| formula | space group | case | theory | remark | result |
|---|---|---|---|---|---|
| wurtzite AlN | - | lithium–sulfur defect pair (Li<sub>Al</sub>–S<sub>N</sub>), charge +2, spin 3/2, about C3v symmetry, nucleus: N with 4 Al at 1.87 to 1.90 Å, 2.91 Å from the atom with the most spin, mean of 6 alike | PBEsol on HSE06 geometries | the ground state is unsure | ¹⁴N isotropic hyperfine coupling constant 0.47 MHz; dipolar hyperfine coupling T of ¹⁴N (A∥ = A<sub>iso</sub> + 2T) 0.94 MHz; quadrupolar coupling constant C<sub>Q</sub> for nitrogen-14 0.19 MHz; site spin magnetisation (Voronoi-cell integration) 0.052 electrons |
| amorphous oxide of In and Zn in the atomic ratio 2:1 | - | O atom (bonded to 3 In and 1 Zn; 3.96 Å from the defect) at interstitial H (charge -1; as H on metal; nearest metals Zn at 1.7 Å, In at 2.0 Å, Zn at 2.5 Å, In at 3.1 Å and In at 3.3 Å) | DFT (r2SCAN) | not checked against measurements; a learned potential made the glass; usually not the lowest form at this charge; includes a lasting rearrangement of the glass; without the cell's charged background, about 0.2 eV higher per unit of positive charge; with the core hole its sign may differ | initial-state contribution to the O 1s binding energy shift from the average over O atoms in the defect-free film -0.45 eV; change in the atom's initial-state O 1s binding energy on introducing the defect 0.24 eV |
| HI* dissociation into H* and I* on CO-covered Mo(110) (CO coverage 12.5 nm⁻²) | - | cell cross-section 1.12 nm^2 | rev-vdW-DF2 | this method missed its lab check on clean surfaces' barriers; the saddle is mainly another motion than the bond's breaking | activation energy from the adsorbed reactant 0.68 eV; transition-state energy relative to the separately adsorbed products 1.98 eV; transition-state energy referenced to the vapour-phase reactant 0.54 eV |
| Fe in place of Ti paired with a vacancy of O at the 180° domain wall on (100) in tetragonal BaTiO3 | - | with a and b clamped to SrTiO3, charge +1, defect at (0.5, 0.5, 0.5) and (0.5, 0, 0.5) of the non-polar parent's cell, one defect per 65 Å² of wall | HSE06 on r2SCAN+rVV10 geometries | not checked against measurements; uncorrected for its images' field, which can attract the wall | defect–domain-wall binding energy (positive = attractive) 0.009 eV; absolute energy difference between the two domains 0.000 eV |
| HfZrO<sub>4</sub> | Pc, monoclinic | tantalum–vacancy defect pair (Ta<sub>Hf</sub>–V<sub>O</sub>), polar orthorhombic phase, Hf and Zr in alternate (001) planes, charge 0, spin 1/2, on the O site with 2 Hf and 2 Zr at a mean 2.19 Å, about C1 symmetry, nucleus: O with 2 Hf at 2.03 to 2.13 Å and 1 Zr at 2.16 Å, 3.5 Å from the atom with the most spin | PBEsol on HSE06 geometries | - | isotropic part of the ¹⁷O hyperfine tensor -2.83 MHz; anisotropic ¹⁷O hyperfine coupling constant b (A∥ = a + 2b) -1.52 MHz; electric quadrupole interaction constant eQV_zz/h of O-17 1.10 MHz; site spin magnetisation (Voronoi-cell integration) 0.017 electrons |
| reaction in which two HF molecules split the Si–O bond of Si(CH<sub>3</sub>)<sub>2</sub>(OH)–OSiH<sub>3</sub> (a cluster model of a low-dielectric-constant organosilicate) in water | - | reactants plus 3 explicit H2O, preformed etchant complex conc. 1 M, associative mechanism | PBE0-D3(BJ)/SMD//B3LYP-D4 | this method missed its lab check | activation free energy at 25 °C (largest rise from the reactants or any earlier minimum) 80.1 kJ/mol; log10 of the reaction rate per bond in 1/s from the Eyring equation at 25 °C with the preassociated etchant complex at 1 M -1.2 |
| splitting of the silicon model compound SiH<sub>2</sub>F-SiH<sub>3</sub> at the Si-Si bond by the NH<sub>2</sub>O⁻ anion in water | - | 3 additional explicit water molecules, 1 M etchant, associative mechanism | r2SCAN-D4/SMD//B3LYP-D4 | this method missed its lab check; no saddle was found, so a constrained structure stands in for it | Gibbs energy of activation Δ‡G for TS1 measured from the isolated reactants (formation of the Si-O bond, 25 °C) 28.4 kJ/mol |
| the reaction cyclo[C(CH)CHCHCHCH]* → CHCHCHCHCCH* on Ir(100) | - | - | r2SCAN+rVV10//rev-vdW-DF2 | the same calculation in rev-vdW-DF2 missed its lab check | activation energy from the adsorbed reactant 0.80 eV |
| gaseous Cr(CO)4(PH3) | - | name: tetracarbonyl(phosphine)chromium | binary-encounter-Bethe (BEB) theory on G0W0 levels//ωB97X-D3(BJ) | not checked against measurements | ionization rate constant K<sub>iz</sub> for Maxwellian electrons at T<sub>e</sub> = 2 eV 9.4e-16 m³/s; ionization rate constant K<sub>iz</sub> for Maxwellian electrons at T<sub>e</sub> = 3 eV 5.3e-15 m³/s; ionization rate constant K<sub>iz</sub> for Maxwellian electrons at T<sub>e</sub> = 5 eV 2.9e-14 m³/s; ionization rate constant K<sub>iz</sub> for Maxwellian electrons at T<sub>e</sub> = 10 eV 1.4e-13 m³/s |
| TiSi | Pnma, orthorhombic | aluminum on the silicon site (Al<sub>Si</sub>) | DFT (r2SCAN) | not checked against measurements | heat of solution of aluminum (references: bulk Al and bulk Si) 0.88 eV |
| extra Al atom in borosilicate glass with four B to 15 Si | - | q = +1 e, averaged over the simulation cells | PBEsol on r2SCAN geometries | not checked against measurements; the glass is a bond-switching model | E<sub>m</sub> (10 Å, from lowest-energy site) 2.22 eV |
| a bilayer of SnSSe (S-Sn-Se from the bottom) on SnSe2 sliding from AbC AbC to AbC BcA stacking | - | sites lettered from the bottom, anions in capitals, strained to a common lattice | rev-vdW-DF2 | not checked against measurements | lattice const. 3.797 angstrom; Δ(V<sub>vac</sub>,top − V<sub>vac</sub>,bottom) 106.0 mV; switchable 2D polarization (half the absolute change in out-of-plane dipole moment per unit area) 0.469 pC/m |
| O vacancy near the interface of monoclinic-phase ZrO<sub>2</sub>(001) on an amorphous SiO<sub>2</sub> layer | - | 1.8 Å from interface 2 on the m-ZrO<sub>2</sub> side, 3-fold Zr-coordinated site | hybrid DFT (HSE06) | one site in one model | integrated spin density in charge state -1 1 Bohr magnetons; minimum Zr–Zr distance across the vacancy (q = -1) 3.36 angstrom; largest Hirshfeld-projected spin on any one atom, an Zr atom, charge state -1 0.33 Bohr magnetons |
| SiH<sub>3</sub>Cl adsorbed on (100)-oriented, Co/Si-terminated CoSi after prior adsorption of 8.5 Cl atoms per nm² | - | cell cross-section 1.17 nm^2 | RPBE//rev-vdW-DF2 | the same calculation in rev-vdW-DF2 missed its lab check on clean surfaces; the surface itself rearranges; an adsorbed state may be short-lived | adsorption energy E<sub>ads</sub> (negative = bound) 0.13 eV |
| pristine platinum (111) substrate | - | surface Pt atom (bonded to H and 9 Pt; 0.1 Å above the adsorbate-free surface's top heavy atom) beside reacted SiH2I2 (split into SiH (on Pt), H (on Pt) and 2 × I (on Pt)), surface coverage 0.94 nm⁻² | PBEsol ΔSCF on r2SCAN+rVV10 geometries | its lab check passed, but had no case like this; other products may be lower | binding energy of the Pt 4f7/2 photoemission line (zero at the Fermi level, calibrated using one measured line) 70.95 eV; Pt 4f7/2 BE shift from the substrate signal -0.11 eV |
| IrSi | Pnma, orthorhombic | antimony diffusion via vacancies, Si sublattice, paired with V_Si, lattice parameters b < a < c, rich limits at the elemental references or the onset of spontaneous vacancy formation, other compounds not considered | PBEsol on r2SCAN geometries | the same calculation in r2SCAN missed its lab check; an upper bound; diffusion in real samples may be far faster | activation energy of diffusion with equilibrium vacancies, Ir-rich 3.28 eV; activation energy of diffusion with equilibrium vacancies, Si-rich 4.74 eV |
| a free-standing (010) film of 6 cation layers cut from polar orthorhombic (Pca21) HfO2 | - | polar axis c, with 1 HF taken up on each face per 26 Å² cell | LDA on r2SCAN+rVV10 geometries | not checked against measurements; the bare film is only metastable | adsorption energy per HF relative to the bare film (negative if favorable) -2.647 eV |
| Si at the Σ19 (331)[1-10] symmetric tilt grain boundary in fcc Al | - | one solute atom per 0.87 nm² | DFT (PBEsol) | only its sign in r2SCAN was checked against measurements | Rice-Wang change in work of separation per solute atom, solute at its most stable site on either fracture surface (negative if embrittling) -0.09 eV |
| reaction Zr(CH3CH(CH2)CH3)CpCl2* → ZrCpCl2* + CH3CH(CH2)CH3* on Al-terminated D023-ZrAl3(110) | - | - | harmonic transition-state theory on r2SCAN+rVV10//rev-vdW-DF2 | the same calculation in rev-vdW-DF2 missed its lab check on barriers; the barrier may be too low, as DFT didn't follow the whole path | log10 of the forward rate constant in s⁻¹ at 200 °C 11.4; log10 of the forward rate constant in s⁻¹ at 300 °C 11.6; log10 of the forward rate constant in s⁻¹ at 400 °C 11.7; log10 of the reverse rate constant in s⁻¹ at 300 °C, per site at unit coverages 3.5 |
| zinc-blende GaAs | - | beryllium–vacancy defect pair (Be<sub>Ga</sub>–V<sub>As</sub>), magnetic moment 1 μB in charge state +1 and 0 μB in charge state 0, metastable configuration in charge states +1 and 0 | HISS | one charge is never the lowest (negative U); one vibration describes it poorly; such barriers missed their lab check, and real ones can be far lower | classical hole capture barrier at charge 0 from the configuration coordinate diagram 0.09 eV |
| SiH<sub>3</sub>N(CH<sub>3</sub>)<sub>2</sub>(ads) → SiH<sub>2</sub>N(CH<sub>3</sub>)<sub>2</sub>(ads) + H(ads) on Mo<sub>3</sub>Si(110) (Si termination, I precoverage 5.9 nm⁻²) | - | cell cross-section 1.35 nm^2 | rev-vdW-DF2 | this method missed its lab check on clean surfaces' barriers; the layer rearranges into a higher form than its reference, and a lower one may exist; getting through the layer probably has a higher barrier | activation energy from the adsorbed reactant 0.94 eV; transition-state energy referenced to the vapour-phase reactant 0.56 eV |
| (101) surface of α-cristobalite SiO<sub>2</sub> with a single-silanol density of 4.9 nm⁻² | - | surface O atom (bonded to Si, and to Zr of the adsorbate; 0.4 Å below the adsorbate-free surface's top heavy atom) beside the adsorbed product of the step O-Zr(NMe2)3* + H → O-Zr(NMe2)2(NMeCH2)* + H2 (earlier: Zr(NMe2)4 binds at O-H and loses NMe2 as HNMe2), surface coverage 0.61 nm⁻² | r2SCAN ΔSCF on r2SCAN+rVV10 geometries | its lab check passed, but had no case like this; the product may have lower forms | O 1s core ionization energy (relative to the vacuum level of the surface with no adsorbate, calibrated using one experimental peak) 536.15 eV; O 1s BE shift from the substrate signal -1.82 eV; O 1s initial-state shift vs. the substrate line -1.01 eV; O 1s core-level shift from the substrate line (final-state part only) -0.81 eV |
| hydroxylated β-Ga<sub>2</sub>O<sub>3</sub>(010) surface with 5.8 terminal and 5.8 bridging OH groups per nm² | - | surface Ga atom (bonded to 5 O, and to O of the adsorbate; 1.7 Å below the adsorbate-free surface's top heavy atom) beside the adsorbed product of the step O-ZnEt* + H2O → O-Zn(OH)* + C2H6 (earlier: ZnEt2 binds at O-H and loses Et as C2H6), surface coverage 0.73 nm⁻² | HSE06 ΔSCF on r2SCAN+rVV10 geometries | its lab check passed, but had no case like this; its calibration, in a metal, may not carry over; the product may have lower forms | Ga 2p3/2 core ionization energy (relative to the vacuum level of the surface with no adsorbate, calibrated using one experimental peak) 1122.74 eV |
| CoCp(CO)2 adsorbed on hydroxylated wurtzite ZnO(0001), with 5.6 bridging OH per nm² | - | molecularly adsorbed at 0.92 per nm² | r2SCAN+rVV10 | the slab has an unscreened polarization field; a bond of the surface opens | E<sub>def</sub>(surface) 3.46 eV; energy cost of distorting the adsorbate from its free geometry to its adsorbed geometry 2.27 eV; adsorbate-slab interaction energy, excluding deformation energies -7.61 eV; adsorption energy contribution from nonlocal vdW correlation -0.61 eV |